Simulation summary

At the WC level, RbKBaSrCl6 (space group R3) shows a V/N of 35.0 Å³/atom.